Computed values

## ordered Sn0.75Ge0.75Si0.5C in P1
r2SCAN meta-GGA results
density: 5.526 g/cm³
mean distance to the nearest neighbour: 1.913 Å
lattice constant a: 6.204 Å
lattice constant b: 6.271 Å
lattice constant c: 6.391 Å
mean distance from Ge to its nearest neighbour: 2.060 Å